{"compound": "amorphous SiO2 with a free OH density of 1.4 nm⁻²", "system": "etch step (*O)SiF3 + HF(g) + NH3(g) → *OH + NH3(g) + SiF4(g) (HF breaking the last Si-O back bond, with NH3 as the proton's relay; once the site has reacted with 2 HF), at the Si that starts bonded to F at 1.56, F at 1.57, F at 1.58 and O at 1.59 Å, whose 1.59 Å bond breaks, 1.45 nm² cell", "method": "r2SCAN+rVV10", "remark": "this method missed its lab check on barriers; a barrierless path may exist; a higher saddle may lie on the way; one patch of a glass that a learned potential made; one site of one small amorphous model; the saddle covers only a later part of the step; the saddle covers only part of the step; the surface is metastable, as it has a lower form", "energy barrier for the back reaction from the adsorbed product complex [eV]": 0.06}
{"compound": "Si(111):H (1 H per top Si)", "system": "etch step (*Si)3Si• + IF5(g) → (*Si)3SiF + IF4(g) (the dangling bond taking F from IF5), 1.15 nm² cell", "method": "r2SCAN+rVV10", "remark": "this method missed its lab check on barriers; a state is metallic, and so sensitive to the k-mesh; semilocal DFT tends to lower or remove radicals' barriers", "energy barrier for the back reaction from the adsorbed product complex [eV]": 2.14, "overall reaction barrier, taken as the greatest climb from any state to a later one on the energy profile including desorption [eV]": 0.58}
{"compound": "(2×2) oxygen-covered Ru(0001) surface at 1/4 monolayer coverage in hcp sites", "system": "reaction AlMe3 → AlMe2* + Me* (dissociative adsorption), 1.01 nm² cell", "method": "rev-vdW-DF2//r2SCAN+rVV10", "remark": "r2SCAN+rVV10 missed its lab check on barriers; a barrierless path may exist; a higher saddle may lie on the way; the saddle covers only a later part of the step; the saddle covers only part of the step", "reverse barrier [eV]": 0.53}
{"compound": "Si dangling bond back-bonded to two Si and one O near the SiO2/Si(001) interface", "system": "1.2 Å into the Si from interface 1, total charge 0, reaction: Si-H → bare Si + H on a nearby anion", "method": "DFT-r2SCAN", "remark": "one path at one site in one model; the products have a lower arrangement; the same calculation in HSE06 missed its lab check", "reverse barrier [eV]": 0.30, "energy of the final state relative to the initial state [eV]": 2.69}